Q: What does r²SCAN+U give for Ni9O10 (C2/m, #12)?
A: The E(lowest non-FM order) − E(FM) is -64 meV per magnetic atom.

Q: What does r²SCAN give for Rh3H8 (Pm-3m, #221)?
A: The mass per unit volume is 7.11 g/cm³, the formation energy ΔEcp relative to the most competing phases is -23 meV atom⁻¹, the cohesive energy of the solid is 3.21 eV atom⁻¹ and the DOS(EF) is 0.29 per eV per atom.

Task: estimate the r²SCAN+rVV10 result for Hg2OI (C2/c).
Answer: magnetization M 0.0 Bohr magnetons per atom

Task: estimate the r²SCAN+D4 result for AsHCl2 (P212121, #19).
Answer: mass per unit volume 2.77 g/cm³ and formation energy ΔEcp relative to the most competing phases 53 meV atom⁻¹